Formula  Space group  Theory  Remark  Mean altermagnetic splitting in HSE06 [eV]
beta-Sr2CrO4  Pna21, No. 33  HSE06 hybrid DFT  -  0.0008
Gd3YO6  R-3, No. 148  a test of r²SCAN's magnetic order (no splitting calculated)  not an altermagnet  0.000
MgVF5  C2/c, No. 15  HSE06 hybrid DFT  -  0.012
Sr2CuTeO6  I4/m  a test of r²SCAN's magnetic order (no splitting calculated)  not an altermagnet  0.000